First-principles data

Crystal; Space group; System; Theory; Remark; Result
MgAlCH; P4/mmm; -; SevenNet-0 (machine-learned potential); doubtful: it relaxed to a cell whose proportions differ from the given one's by over 8%; bulk modulus 173 GPa
PtNiSi; F-43m; -; SevenNet-0 (machine-learned potential); -; "longitudinal speed of sound in a polycrystal 4.485 km/s; transverse speed of sound in a polycrystal 1.586 km/s; elastic Debye temperature 221.4 K"
Ta5NbC2N4; Cm; +3% uniaxial strain along [001]; DFT (PBE); -; "density of states within about 0.4 eV of the Fermi level 0.239 states/eV per atom; energy relative to the unstrained cell 12.59 meV/atom; uniaxial stress, positive in tension 11.47 GPa"
Sb₂SeTe₂; -; 2D slab, biaxially strained in plane by +2.25%; DFT (PBEsol); -; "mean distance to the nearest neighbour 2.956 Å; height between the outermost atoms 7.057 Å; shortest distance from Se to its first shell of neighbours 2.824 Å; longest distance from Se to its first shell of neighbours 2.824 Å"